amorphous In-Ga-Zn oxide (In:Ga:Zn = 4:1:1), Ga atom (bonded to 4 O; 3.73 Å from the defect) at interstitial H (charge -1; as H on metal; nearest metals In at 1.8 Å, In at 2.1 Å, Zn at 3.0 Å, In at 3.1 Å and In at 3.4 Å); r²SCAN (remark: not checked against measurements; a learned potential made the glass; usually not the lowest form at this charge; without the cell's charged background, about 0.2 eV higher per unit of positive charge; with the core hole its sign may differ); Ga 1s binding energy shift without final-state effects, relative to the Ga average in the defect-free film: -0.43 eV; defect-induced initial-state shift in the Ga 1s binding energy of the same atom: -0.37 eV
amorphous GaZnO_x (Ga/Zn = 1/2), Ga atom (bonded to 5 O; 3.25 Å from the defect) at an O vacancy holding one H (charge +1; as H on metal; the missing O was bonded to 1 Ga and 2 Zn; nearest metals Ga at 1.7 Å, Zn at 1.9 Å, Zn at 3.3 Å, Zn at 3.3 Å and Ga at 3.3 Å); r²SCAN (remark: not checked against measurements; a learned potential made the glass; without the cell's charged background, about 0.2 eV higher per unit of positive charge; with the core hole its sign may differ); Ga 1s binding energy shift without final-state effects, relative to the Ga average in the defect-free film: 0.15 eV; defect-induced initial-state shift in the Ga 1s binding energy of the same atom: 0.09 eV
amorphous InGaO_x (In/Ga = 1/5), Ga atom (bonded to 5 O; 2.76 Å from the defect) (the lower in shift of 2 such) at interstitial H (charge -1; as a hydroxyl; nearest metals Ga at 2.6 Å, Ga at 2.6 Å, Ga at 2.8 Å, Ga at 2.8 Å and In at 3.0 Å); r²SCAN (remark: not checked against measurements; a learned potential made the glass; the structure isn't a minimum in HSE06; metals trap two of the electrons, and in HSE06 such forms are almost never as stable as charge +1; includes a lasting rearrangement of the glass; without the cell's charged background, about 0.2 eV higher per unit of positive charge; with the core hole its sign may differ); Ga 1s binding energy shift without final-state effects, relative to the Ga average in the defect-free film: -0.03 eV; defect-induced initial-state shift in the Ga 1s binding energy of the same atom: 0.39 eV
amorphous oxide with a metal composition of In:Ga:Zn = 1:4:1, Ga atom (bonded to 4 O; 3.84 Å from the defect) at interstitial H (charge +1; as a hydroxyl; nearest metals Zn at 2.4 Å, In at 2.7 Å, In at 2.8 Å, Zn at 2.9 Å and Ga at 3.2 Å); r²SCAN (remark: not checked against measurements; a learned potential made the glass; without the cell's charged background, about 0.2 eV higher per unit of positive charge; with the core hole its sign may differ); Ga 1s binding energy shift without final-state effects, relative to the Ga average in the defect-free film: -0.27 eV; defect-induced initial-state shift in the Ga 1s binding energy of the same atom: 0.18 eV
amorphous InGaO_x (In/Ga = 3/1), Ga atom (bonded to 4 O; 3.46 Å from the defect) at an O vacancy holding one H (charge -1; as H on metal; the missing O was bonded to 2 In and 2 Ga; nearest metals Ga at 1.8 Å, In at 2.3 Å, In at 2.6 Å, Ga at 3.4 Å and Ga at 3.5 Å); r²SCAN (remark: not checked against measurements; a learned potential made the glass; the structure isn't a minimum in HSE06; it may ionize in a larger cell; metals trap two of the electrons, and in HSE06 such forms are almost never as stable as charge +1; includes a lasting rearrangement of the glass; without the cell's charged background, about 0.2 eV higher per unit of positive charge; with the core hole its sign may differ); Ga 1s binding energy shift without final-state effects, relative to the Ga average in the defect-free film: 0.10 eV; defect-induced initial-state shift in the Ga 1s binding energy of the same atom: -0.17 eV
amorphous oxide with a metal composition of In:Ga:Zn = 3:1:2, Ga atom (bonded to 5 O; 2.44 Å from the defect) at interstitial H (charge -1; as a hydroxyl; nearest metals Ga at 2.4 Å, Ga at 2.5 Å, In at 2.6 Å, In at 2.7 Å and Zn at 3.2 Å); r²SCAN (remark: not checked against measurements; a learned potential made the glass; it may ionize in a larger cell; metals trap two of the electrons, and in HSE06 such forms are almost never as stable as charge +1; without the cell's charged background, about 0.2 eV higher per unit of positive charge; with the core hole its sign may differ); Ga 1s binding energy shift without final-state effects, relative to the Ga average in the defect-free film: -0.15 eV; defect-induced initial-state shift in the Ga 1s binding energy of the same atom: 0.07 eV
amorphous oxide with a metal composition of In:Ga:Zn = 1:2:1, Ga atom (bonded to 4 O; to 5 O without the defect; 2.59 Å from the defect) at interstitial H (charge -1; as a hydroxyl; nearest metals Zn at 2.5 Å, Zn at 2.5 Å, Ga at 2.6 Å, Ga at 2.6 Å and Ga at 2.9 Å); r²SCAN (remark: not checked against measurements; a learned potential made the glass; metals trap two of the electrons, and in HSE06 such forms are almost never as stable as charge +1; includes a lasting rearrangement of the glass; without the cell's charged background, about 0.2 eV higher per unit of positive charge; with the core hole its sign may differ); Ga 1s binding energy shift without final-state effects, relative to the Ga average in the defect-free film: 0.38 eV; defect-induced initial-state shift in the Ga 1s binding energy of the same atom: 0.07 eV
amorphous InGaO_x (In/Ga = 1/2), Ga atom (bonded to 4 O; 3.26 Å from the defect) at an O vacancy with two H 3.5 and 4.1 Å away (charge 0; as two H on metals; the missing O was bonded to 1 In and 2 Ga; the metals nearest to the vacant site are Ga at 2.0 Å, In at 2.0 Å, Ga at 2.3 Å, In at 3.0 Å and In at 3.5 Å); r²SCAN (remark: not checked against measurements; a learned potential made the glass; with the core hole its sign may differ); Ga 1s binding energy shift without final-state effects, relative to the Ga average in the defect-free film: 0.32 eV; defect-induced initial-state shift in the Ga 1s binding energy of the same atom: 0.04 eV
amorphous GaZnO_x (Ga/Zn = 1/1), Ga atom (bonded to 4 O; 3.32 Å from the defect) at an O vacancy with one H 2.5 Å away (charge -1; as H on metal; the missing O was bonded to 1 Ga and 2 Zn; the metals nearest to the vacant site are Ga at 1.6 Å, Zn at 1.7 Å, Zn at 2.2 Å, Ga at 2.9 Å and Ga at 3.3 Å); r²SCAN (remark: not checked against measurements; a learned potential made the glass; metals trap two of the electrons; without the cell's charged background, about 0.2 eV higher per unit of positive charge; with the core hole its sign may differ); Ga 1s binding energy shift without final-state effects, relative to the Ga average in the defect-free film: 0.01 eV; defect-induced initial-state shift in the Ga 1s binding energy of the same atom: -0.01 eV
amorphous Ga-Zn oxide (Ga:Zn = 5:1), Ga atom (bonded to 5 O; 3.85 Å from the defect) at an O vacancy (charge 0; the missing O was bonded to 3 Ga; nearest metals Ga at 1.5 Å, Ga at 1.7 Å, Ga at 2.9 Å, Ga at 3.0 Å and Zn at 3.5 Å); r²SCAN (remark: not checked against measurements; a learned potential made the glass; with the core hole its sign may differ); Ga 1s binding energy shift without final-state effects, relative to the Ga average in the defect-free film: -0.01 eV; defect-induced initial-state shift in the Ga 1s binding energy of the same atom: -0.07 eV
amorphous oxide with a metal composition of In:Ga:Zn = 5:1:3, Ga atom (bonded to 4 O; to 5 O without the defect; 3.18 Å from the defect) at interstitial H (charge -1; as a hydroxyl; nearest metals Zn at 2.4 Å, Zn at 2.5 Å, In at 2.7 Å, In at 3.0 Å and Zn at 3.1 Å); r²SCAN (remark: not checked against measurements; a learned potential made the glass; it may ionize in a larger cell; metals trap two of the electrons, and in HSE06 such forms are almost never as stable as charge +1; without the cell's charged background, about 0.2 eV higher per unit of positive charge; with the core hole its sign may differ); Ga 1s binding energy shift without final-state effects, relative to the Ga average in the defect-free film: -0.27 eV; defect-induced initial-state shift in the Ga 1s binding energy of the same atom: -0.01 eV
amorphous In-Ga-Zn oxide (In:Ga:Zn = 2:1:3), Ga atom (bonded to 5 O; to 4 O without the defect; 2.87 Å from the defect) at interstitial H (charge +1; as a hydroxyl; nearest metals Zn at 2.6 Å, Ga at 2.8 Å, In at 2.8 Å, In at 2.8 Å and Ga at 2.9 Å); r²SCAN (remark: not checked against measurements; a learned potential made the glass; includes a lasting rearrangement of the glass; without the cell's charged background, about 0.2 eV higher per unit of positive charge; with the core hole its sign may differ); Ga 1s binding energy shift without final-state effects, relative to the Ga average in the defect-free film: -0.05 eV; defect-induced initial-state shift in the Ga 1s binding energy of the same atom: 0.06 eV
amorphous Ga-Zn oxide (Ga:Zn = 2:1), Ga atom (neighbours O at 1.90, 1.95, 1.95 and 2.01 Å; H at 1.59 Å; nearest metal Ga at 2.92 Å; 1.59 Å from the defect) at interstitial H (charge -1; as H on metal; nearest metals Ga at 1.6 Å, Zn at 2.5 Å, Zn at 3.0 Å, Zn at 3.1 Å and Zn at 3.2 Å); r²SCAN (remark: not checked against measurements; a learned potential made the glass; usually not the lowest form at this charge; without the cell's charged background, about 0.2 eV higher per unit of positive charge; with the core hole its sign may differ); Ga 1s binding energy shift without final-state effects, relative to the Ga average in the defect-free film: -0.65 eV; defect-induced initial-state shift in the Ga 1s binding energy of the same atom: -0.61 eV
amorphous In-Ga oxide (In:Ga = 2:1), Ga atom (bonded to 4 O; 3.15 Å from the defect) at an O vacancy holding one H (charge -1; as H on metal; the missing O was bonded to 1 In and 2 Ga; nearest metals In at 1.5 Å, Ga at 2.1 Å, Ga at 2.1 Å, In at 3.2 Å and Ga at 3.4 Å); r²SCAN (remark: not checked against measurements; a learned potential made the glass; the structure isn't a minimum in HSE06; it may ionize in a larger cell; metals trap two of the electrons, and in HSE06 such forms are almost never as stable as charge +1; without the cell's charged background, about 0.2 eV higher per unit of positive charge; with the core hole its sign may differ); Ga 1s binding energy shift without final-state effects, relative to the Ga average in the defect-free film: 0.01 eV; defect-induced initial-state shift in the Ga 1s binding energy of the same atom: -0.25 eV
amorphous oxide with a metal composition of In:Ga:Zn = 2:1:1, Ga atom (bonded to 5 O; to 4 O without the defect; 3.76 Å from the defect) at an O vacancy with one H 2.9 Å away (charge -1; as H on metal; the missing O was bonded to 2 In, 1 Ga and 1 Zn; the metals nearest to the vacant site are Ga at 1.6 Å, In at 1.9 Å, Zn at 2.3 Å, In at 2.3 Å and Zn at 3.0 Å); r²SCAN (remark: not checked against measurements; a learned potential made the glass; it may ionize in a larger cell; metals trap two of the electrons, and in HSE06 such forms are almost never as stable as charge +1; without the cell's charged background, about 0.2 eV higher per unit of positive charge; with the core hole its sign may differ); Ga 1s binding energy shift without final-state effects, relative to the Ga average in the defect-free film: -0.09 eV; defect-induced initial-state shift in the Ga 1s binding energy of the same atom: 0.04 eV
amorphous Ga2O3, Ga atom (bonded to 6 O; 3.31 Å from the defect) at an O vacancy with one H 2.5 Å away (charge -1; as H on metal; the missing O was bonded to 3 Ga; the metals nearest to the vacant site are Ga at 1.1 Å, Ga at 1.6 Å, Ga at 2.5 Å, Ga at 3.1 Å and Ga at 3.4 Å); r²SCAN (remark: not checked against measurements; a learned potential made the glass; metals trap two of the electrons; without the cell's charged background, about 0.2 eV higher per unit of positive charge; with the core hole its sign may differ); Ga 1s binding energy shift without final-state effects, relative to the Ga average in the defect-free film: -0.34 eV; defect-induced initial-state shift in the Ga 1s binding energy of the same atom: 0.17 eV
amorphous GaZnO_x (Ga/Zn = 1/5), Ga atom (bonded to 4 O; 3.97 Å from the defect) at interstitial H (charge -1; as H on metal; nearest metals Zn at 1.7 Å, Zn at 1.8 Å, Zn at 2.8 Å, Zn at 3.3 Å and Zn at 3.4 Å); r²SCAN (remark: not checked against measurements; a learned potential made the glass; usually not the lowest form at this charge; without the cell's charged background, about 0.2 eV higher per unit of positive charge; with the core hole its sign may differ); Ga 1s binding energy shift without final-state effects, relative to the Ga average in the defect-free film: -0.42 eV; defect-induced initial-state shift in the Ga 1s binding energy of the same atom: -0.32 eV
amorphous oxide with a metal composition of In:Ga:Zn = 2:3:1, Ga atom (bonded to 4 O; to 5 O without the defect; 2.08 Å from the defect) at an O vacancy with one H 5.5 Å away (charge +1; as H on metal; the missing O was bonded to 1 In and 2 Ga; the metals nearest to the vacant site are Ga at 1.8 Å, Ga at 2.1 Å, In at 2.3 Å, Ga at 2.8 Å and Ga at 3.3 Å); r²SCAN (remark: not checked against measurements; a learned potential made the glass; without the cell's charged background, about 0.2 eV higher per unit of positive charge; with the core hole its sign may differ); Ga 1s binding energy shift without final-state effects, relative to the Ga average in the defect-free film: 0.11 eV; defect-induced initial-state shift in the Ga 1s binding energy of the same atom: -0.01 eV
amorphous InGaO_x (In/Ga = 1/1), Ga atom (bonded to 4 O; 2.99 Å from the defect) at interstitial H (charge -1; as H on metal; nearest metals Ga at 1.7 Å, In at 1.9 Å, Ga at 2.9 Å, Ga at 3.0 Å and In at 3.5 Å); r²SCAN (remark: not checked against measurements; a learned potential made the glass; usually not the lowest form at this charge; without the cell's charged background, about 0.2 eV higher per unit of positive charge; with the core hole its sign may differ); Ga 1s binding energy shift without final-state effects, relative to the Ga average in the defect-free film: -0.44 eV; defect-induced initial-state shift in the Ga 1s binding energy of the same atom: -0.04 eV
amorphous oxide with a metal composition of In:Ga:Zn = 3:2:1, Ga atom (bonded to 5 O; 3.98 Å from the defect) at an O vacancy (charge 0; the missing O was bonded to 1 In and 2 Ga; nearest metals Ga at 1.5 Å, Ga at 1.7 Å, In at 2.7 Å, Ga at 3.3 Å and Zn at 3.6 Å); r²SCAN (remark: not checked against measurements; a learned potential made the glass; with the core hole its sign may differ); Ga 1s binding energy shift without final-state effects, relative to the Ga average in the defect-free film: -0.22 eV; defect-induced initial-state shift in the Ga 1s binding energy of the same atom: 0.08 eV
amorphous oxide with a metal composition of In:Ga:Zn = 1:1:2, Ga atom (bonded to 4 O; 3.00 Å from the defect) at interstitial H (charge +1; as a hydroxyl; nearest metals Zn at 2.4 Å, In at 2.6 Å, In at 2.7 Å, Zn at 2.9 Å and Zn at 3.0 Å); r²SCAN (remark: not checked against measurements; a learned potential made the glass; without the cell's charged background, about 0.2 eV higher per unit of positive charge; with the core hole its sign may differ); Ga 1s binding energy shift without final-state effects, relative to the Ga average in the defect-free film: 0.01 eV; defect-induced initial-state shift in the Ga 1s binding energy of the same atom: 0.09 eV
amorphous oxide with a metal composition of In:Ga:Zn = 3:1:1, Ga atom (neighbours O at 1.86, 1.87, 1.90 and 1.99 Å; nearest metal Zn at 3.14 Å), defect-free, quenched sample 8; r²SCAN (remark: not checked against measurements; a learned potential made the glass); Ga 1s binding energy shift without final-state effects, relative to the Ga average in the defect-free film: 0.02 eV
amorphous oxide with a metal composition of In:Ga:Zn = 1:3:2, Ga atom (bonded to 4 O; 3.62 Å from the defect) at an O vacancy holding one H (charge +1; as H on metal; the missing O was bonded to 2 Ga and 2 Zn; nearest metals Zn at 1.7 Å, Ga at 1.9 Å, Ga at 2.3 Å, Zn at 2.4 Å and Ga at 3.4 Å); r²SCAN (remark: not checked against measurements; a learned potential made the glass; without the cell's charged background, about 0.2 eV higher per unit of positive charge; with the core hole its sign may differ); Ga 1s binding energy shift without final-state effects, relative to the Ga average in the defect-free film: 0.12 eV; defect-induced initial-state shift in the Ga 1s binding energy of the same atom: 0.02 eV
amorphous InGaZnO4 cooled from the melt at 3 K/ps, Ga atom (bonded to 5 O; 2.60 Å from the defect) at interstitial H (charge +1; as a hydroxyl; nearest metals Ga at 2.3 Å, Ga at 2.6 Å, In at 2.8 Å, Zn at 2.9 Å and In at 3.0 Å); r²SCAN (remark: not checked against measurements; a learned potential made the glass; includes a lasting rearrangement of the glass; without the cell's charged background, about 0.2 eV higher per unit of positive charge; with the core hole its sign may differ); Ga 1s binding energy shift without final-state effects, relative to the Ga average in the defect-free film: -0.41 eV; defect-induced initial-state shift in the Ga 1s binding energy of the same atom: -0.29 eV